At the DFT (r2SCAN) level, La6RuAg5 (space group Cmmm) shows an average net Bader charge per La atom of 1.27 e, an average net Bader charge per Ru atom of -1.83 e and an average net Bader charge per Ag atom of -1.15 e.